DFT results

In3AsSbP (Cmc21) by r²SCAN (remark: doubtful: it includes the strain energy of another functional's geometry) → mixing energy relative to In3AsSb2 and In3AsP2 in the Cmc21 structure 14.23 meV atom⁻¹